## Ge<sub>5</sub>H<sub>10</sub>N<sub>2</sub>Te<sub>2</sub> [C2/c, No. 15], at 6 GPa
r2SCAN+rVV10 results
cell length a: 10.99 Å
unit cell dimension b: 9.740 Å
lattice parameter c: 8.867 Å
D<sub>calc</sub>: 4.602 g/cm³
average nearest-neighbour interatomic distance: 1.660 Å
mean distance between the germanium site and the 2 closest atoms: 1.520 Å

## Hf<sub>3</sub>RuRh<sub>2</sub> intermetallic [P4/mmm, No. 123], at 8 GPa
r2SCAN results
calculated bandgap: 0.00 eV